Within HSE06+D3(BJ), Mo at the Al site near the interface of a-Al2O3 on ML MoS2 (2.3 Å into the amorphous Al2O3 from interface 1, at a site bonded to 4 O) (remark: one site in one model) is found to have a total spin magnetic moment (q = 0) of 3 μB, a shortest bond length of the Mo atom, to O, charge state 0 of 1.994 angstrom, an atomic charge of Mo in the intrinsic atomic orbital basis, charge state 0 of 1.43 e and a max. Hirshfeld spin per atom (Mo, q = 0) of 2.43 μB.

Within rev-vdW-DF2, RhF6 adsorbed on Si-terminated MnP-type RhSi(011) (axes b < a < c) precovered with 12.6 H per nm² (1.58 nm² cell) (remark: it may split as it lands) is found to have a d(F_ads–Si_surf), shortest of 1.67 angstrom, a d(F_ads–Rh_surf), shortest of 2.29 angstrom and a longest Rh-F bond length in the adsorbate of 2.24 angstrom.

Within a mean-field microkinetic model on optB88-vdW//rev-vdW-DF2 (worse than guessing on published processes), the Ir(acac)3–O3–H2 thermal ALD process for Ir on Ir(211) (doses: 10 Pa for 2 s then 100 Pa for 10 s then 100 Pa for 10 s, with 5 s purges, acac: acetylacetonate) (remark: this model missed its lab check; every site acts as a step edge in the model; the model has no sink for the precursor's carbon, so any that stays limits growth) is found to have a lower limit of the ALD temperature window (scanned from 50 to 400 °C) of 175 °C.

the gas-phase dissociative electron attachment e⁻ + Se(NHMe)(NEtMe) → Se(NEtMe) + NHMe⁻ was studied in r2SCAN-D4//ωB97X-D3(BJ) (remark: not checked against measurements), where its thermodynamic energy threshold E_thr at 0 K equals 1.51 eV.

zirconium-doped 2H-MoS2 (P63/mmc) at a doping concentration of 2.3×10²¹ cm⁻³ (12.5% of Mo sites) (bulk layered crystal, periodic array of neutral dopants, at the undoped r2SCAN+rVV10 lattice, no spin-orbit coupling) was studied in HSE06 on r2SCAN+rVV10 geometries (remark: not checked against measurements; its carriers are neither clearly free nor bound), where its CBM energy of the doped crystal relative to the pristine CBM, after alignment at the host cores equals 0.120 eV, its spectral weight retained by the conduction band edge equals 88 % and its Zr character at the bottom of the conduction band equals 1.0 %.

Within LC-ωPBE-D3(BJ)/SMD//B3LYP-D4, the aqueous Si(OH)F2-OSiH3 + OH⁻ reaction (Si–O cleavage, SiO2 cluster model) (no further explicit waters, etchant at 1 mol/L, associative path) (remark: this method missed its lab check; with so few waters the barrier may be far off) is found to have a largest free energy barrier at 25 °C measured from the reactants or any preceding minimum of 74.6 kJ/mol and a log10 of the reaction rate per bond in 1/s from the Eyring equation at 25 °C with 1 M etchant of -0.3.

A recoiling Ga atom in InGaAs2 (CuAu-ordered zinc blende structure, bonded to 4 As, 144-atom cell at 0 K, kicked along [0.32 -1 -0.62], 23° from pointing at a bonded neighbour, on a line that passes 1.0 Å from the As atom 2.3 Å ahead) was studied in r2SCAN molecular dynamics (remark: not checked against measurements; from the kinematics of one head-on collision with a free atom), where its kinematic threshold energy Eth of incident Xe ions for any lasting lattice damage equals 26.2 eV and its threshold electron energy for any lasting knock-on damage equals 504 keV.

Within r2SCAN+rVV10, the reaction B(C2H5)3(g) + NH2* → NH(B(C2H5)2)* + C2H6(g) (exchange with a surface group; the two bonds swap partners) at a surface In atom on otherwise H-covered InN(0001) (H on three top atoms in four, a neighbouring In bears H, 1.30 nm² cell) (remark: the surface rearranged as it relaxed) is found to have a ZPE correction to the activation barrier, measured from an intermediate of -0.14 eV, a change in the transition-state energy on including ZPE, versus separated reactants of -0.10 eV, a ΔE_ZPE of adsorption, prior to reaction of 0.05 eV and a ZPE contribution to the overall reaction energy, with reactants and products both at infinite separation of -0.03 eV.

substitutional K on the W site in amorphous W4N (mean over sites) was studied in r²SCAN (remark: not checked against measurements; a learned potential made the glass), where its formation energy of the substitutional atom, bulk K and W references equals 5.88 eV.

C on N's site next to Si on B's site in BN (F-43m) (charge +1, spin 1/2, about C3v symmetry, nucleus: N with 3 B at 1.57 Å and 1 Si at 1.69 Å, 2.81 Å from the atom with the most spin, mean of 3 alike) was studied in HSE (remark: probably depends on the cell's size), where its Np↑ − Np↓ in the atom's PAW sphere equals 0.021 electrons.

Within GGA-PBEsol, amorphous Ti36Al54N10 (melt-quenched) (remark: a learned potential made the glass) is found to have a typical nearest-neighbour N–N separation of 2.87 angstrom, a typical N–Ti distance (closest Ti to each N) of 2.00 angstrom, a typical N–Al distance (closest Al to each N) of 2.06 angstrom, a typical nearest-neighbour Ti–Ti separation of 2.78 angstrom, a typical Ti–Al distance (closest Al to each Ti) of 2.68 angstrom and a typical nearest-neighbour Al–Al separation of 2.62 angstrom.

One NH3 molecule in glassy GeO2 (at one cell's bottleneck, in a ring of 11 Ge and 11 O atoms, centred 2.21 Å from the nearest atom of the undisturbed glass, closest contact H to O 1.84 Å, at the transition state) was studied in r2SCAN+rVV10 (remark: a learned potential made the glass; a lower path may be missing), where its harmonic wavenumber ν̃ of the highest-frequency guest mode in a rigid glass matrix equals 3580 cm-1, its ω_harm of the guest (2nd highest mode, fixed host) equals 3530 cm-1, its harmonic vibrational frequency of the guest's 3rd highest mode with the glass atoms frozen equals 3440 cm-1, its 4th highest harmonic vibrational wavenumber of the guest in the rigid glass equals 1670 cm-1, its 5th highest harmonic vibrational wavenumber of the guest in the rigid glass equals 1610 cm-1 and its 6th highest harmonic vibrational wavenumber of the guest in the rigid glass equals 1190 cm-1.

Within ωB97M-V/C-PCM//B3LYP-D4 with no outer waters, the aqueous reduction reaction [WOF2(OH)2]⁻ + H2O + H⁺ + e⁻ ⟶ [WF2(OH)3(H2O)]⁻ (remark: the same calculation in ωB97M-V/SMD missed its lab check) is found to have a standard potential E° vs. SHE of -1.03 V.

Within RPBE, Mg diffusion along the bcc Mo Σ5[001](310) STGB (remark: the same calculation in r2SCAN missed its lab check) is found to have an energy difference between substitutional Mg and the most stable state of Mg there of 0.00 eV, a substitutional magnesium–molybdenum vacancy pair energy relative to the most stable magnesium state there of 1.00 eV and a relative stability of the Mg interstitial/interstitialcy (energy above the lowest-energy Mg state there) of 1.85 eV.

the aqueous cleavage of the Si-Sb bond of SiF3-SbH2 (a cluster model of antimony-doped silicon) by F⁻ (3 further explicit waters, etchant at 1 mol/L, associative path) was studied in ωB97M-V/C-PCM//B3LYP-D4 (remark: this method missed its lab check; no saddle was found, so a constrained structure stands in for it), where its Gibbs free energy of the first transition state (Si-F bond formation) relative to the separated reactants at 25 °C equals 43.0 kJ/mol.

S migration by the interstitial mechanism in Ti (P63/mmc) (in the fastest direction, within the (001) plane, under 1 bar each of H2S and H2, as if the solution stayed dilute and no compound formed) was studied in PBEsol + harmonic transition-state theory on rescaled r2SCAN geometries and vibrations (remark: not checked against measurements; beyond the dilute limit, so only a formal value), where its common logarithm of the permeability coefficient in atoms per metre per second at 100 °C equals 31.3, its common logarithm of the permeability coefficient in atoms per metre per second at 400 °C equals 26.3 and its common logarithm of the permeability coefficient in atoms per metre per second at 800 °C equals 24.1.

Within DD-r2SCAN, W_i in zinc-blende GaAs (#216) (net spin 3 μB at charge +3 and 2 μB at charge +2) (remark: such values missed their lab check) is found to have an Eem^vert (e⁻ capture, initial q = +3) of 1.16 eV and a Franck-Condon photoionization energy for hole release from charge +3 of 0.19 eV.

An O atom (bonded to 1 In and 3 Ga; 2.70 Å from the defect) at interstitial H (charge +1; as a hydroxyl; nearest metals Ga at 2.5 Å, In at 2.6 Å, Ga at 2.6 Å, In at 2.6 Å and Ga at 2.7 Å) in amorphous In-Ga oxide (In:Ga = 1:5) was studied in LAK on r2SCAN geometries (remark: such values missed their lab check; a learned potential made the glass), where its ¹⁷O QCC (C_Q) equals 2.95 MHz.

Within PBEsol on r2SCAN geometries, Ga interstitial in a-Ta2O5 (charge +3, mean over cells) (remark: not checked against measurements; a learned potential made the glass) is found to have a diffusion barrier for 10 Å of travel starting at the global-minimum site of 2.15 eV.

Within r2SCAN+rVV10, a single Ni adatom at an A step (with a square microfacet) of Ag(111) (remark: this method missed its lab check on metal adatoms; functionals disagree on its spin) is found to have an E_ads(step foot) relative to the gas-phase atom (negative = exothermic) of -3.319 eV.

RhCl3* dissociation to RhCl2* + Cl* on O/Rh(111) with 9.9 O atoms/nm² (1.01 nm² cell) was studied in harmonic transition-state theory on RPBE//rev-vdW-DF2 (remark: the layer rearranges into a higher form than its reference, and a lower one may exist; the search may have missed a lower arrangement of the layer), where its log10 kf(200 °C) in s⁻¹ equals 6.4, its log10 kf(300 °C) in s⁻¹ equals 7.6, its log10 kf(400 °C) in s⁻¹ equals 8.4, its log10 of the reverse reaction rate per site in s⁻¹ at unit coverages and 300 °C equals 11.9 and its log10 of the reactive sticking coefficient at 300 °C, neglecting site blocking by the layer equals -7.5.

Within LAK with a full core hole on r2SCAN geometries, an O atom (neighbours Ga at 1.82 Å (which has 4 O), Zn at 1.90 Å (4 O), Zn at 1.94 Å (4 O)) in a-InGaZnO4 (cooling rate 3 K/ps) (defect-free, quenched sample 7, 1 eV broadening, energy scale calibrated to ZnO's measured peak) (remark: not checked against measurements; a learned potential made the glass) is found to have an O K-edge absorption cross section at the 1st of 2 peaks of 1.08 Mb and a σ_abs at O K-edge peak 2 of 2 of 0.52 Mb.

AlH(CH3)2(ad) → Al(CH3)2(ad) + H(ad) on Al/Ir-terminated IrAl(110) precovered with 9.8 × 10¹⁴ F atoms/cm² (1.02 nm² cell) was studied in optB88-vdW//rev-vdW-DF2 (remark: the same calculation in rev-vdW-DF2 missed its lab check on clean surfaces' barriers; the layer has a lower arrangement that the search missed; the saddle has no imaginary mode on a rigid slab; the surface itself rearranges; the layer rearranges into a higher form than its reference, and a lower one may exist; the search may have missed a lower arrangement of the layer; may include a further rebuilding of the surface; the clean surface was searched harder than the layer; the clean surface's value is doubtful; it binds differently on the clean surface), where its ΔΔE_TS (covered − clean, each vs. gas phase) equals -1.14 eV.

The etch step *OH + *OH → *O + H2O(g) (H2O forming from OH and a neighbouring OH; once the site has reacted with 2 HBr) on WO3(001) (monoclinic phase, bare surface) (1.08 nm² cell) was studied in rev-vdW-DF2//r2SCAN+rVV10 (remark: not checked against measurements; the initial surface may have a lower form), where its overall reaction energy to the desorbed products equals 0.50 eV and its energy change of the surface reaction up to the adsorbed products, without desorption equals -0.20 eV.